DFT results

1. BeCd4SSe4 in R3m, #160, (11-20) facet, 8.2 Å thick film: r2SCAN CBM depth below vacuum 4.1 eV
2. L12 TiPt3 in Pm-3m, Li substituting for Ti, 1 in 8: MACE-MPA-0 (machine-learned potential) substitution energy E_sub 1.0 eV
3. AgCu4Sn in F-43m, #216, Ge incorporated on the Sn sublattice (Ge_{Sn}), substituted fraction x = 1/4: r2SCAN substitution energy E_sub 0.7 eV
4. SiBi4Te7 in P-3m1, #164, Pb incorporated on the Bi sublattice (Pb_{Bi}) (site 1 of 2), substituted fraction x = 1/16: rVV10 substitution energy E_sub 0.0 eV
5. Sn2SiGe3Se12 in P1, #1: r2SCAN calculated bandgap energy 1.5 eV
6. Pd in Fm-3m, Re substituting for Pd, 12.5% Re: PBEsol N(E) within ~0.4 eV of EF 1.308 states/eV per atom, spin polarization ratio near the Fermi energy 1.23 %, largest on-site spin moment 0.487 μB
7. CaY8 in I4/mmm, #139, neutral Y vacancy defect (Vac_{Y}) (next to 2 Ca and 10 Y), supercell size: 27 atoms: HSE06 N(E) within ~0.4 eV of EF 1.376 states/eV per atom
8. MnFe5Ni4 in P4mm, #99, (110) facet, 3.4 Å thick film: HSE06 largest on-site spin moment 4.214 μB